Computed values

Crystal & Space group & Theory & Result \\
\hline
W8Se11S14 & P-3 & r²SCAN+rVV10 & density 6.78 g cm⁻³; energy above the lowest-energy combination of other phases 57 meV per atom; atomisation energy per atom 4.82 eV atom⁻¹ \\
BaAl2Ge2 & P-3m1 & r2SCAN & E$_f$ -0.48 eV atom⁻¹ \\
trigonal AuCs$_3$I$_2$ & P$\bar{3}$m1 & r²SCAN+rVV10 & V/N 44.1 Å3/atom \\
orthorhombic Fe$_7$O$_{16}$Si$_4$Zn & Pmn2$_1$ & r²SCAN+U & E$_f$ -2.21 eV atom⁻¹ \\